Computed values

LAK run on CaIn in Pm-3m, -1% uniaxial strain along [111] finished: calculated bandgap = 0.00 eV
GGA-PBEsol run on TiGe in #194 finished: lowest zone-center optical phonon frequency (negative if imaginary) = 105.1 cm-1
EAM (force field) run on Fe₆CoNi in #38 (remark: without LO-TO splitting) finished: highest Γ-point phonon frequency = 317 cm-1
GGA-PBE run on InGa₄P₃As₂ in #160, uniaxial [0001] strain of +1% finished: elastic strain energy = 0.921 meV/atom, longitudinal stress in uniaxial tension (+) or compression (−) = 1.294 GPa